compound  system  functional  remark  apparent activation barrier, referenced to the gas-phase reactant [eV]
the reaction NH3* → NH2* + H* on Rh(211) precovered with 1.7 (MeCp) per nm²  1.78 nm² cell  r2SCAN+rVV10//rev-vdW-DF2  the same calculation in rev-vdW-DF2 missed its lab check on clean surfaces' barriers; the layer has a lower arrangement that the search missed; any barrier to entering the layer is left out; the slab's lower magnetic state isn't used  -0.17
reaction Ru(C2H5)Cp(CO)2* → RuCp(CO)2* + C2H5* on Ru(0001) precovered with 3.1 C2H5 per nm²  1.59 nm² of surface per periodic cell  rev-vdW-DF2  this method missed its lab check on clean surfaces' barriers; the barrier may be too high, as the path starts above the reactants' lowest state; any barrier to entering the layer is left out  -1.84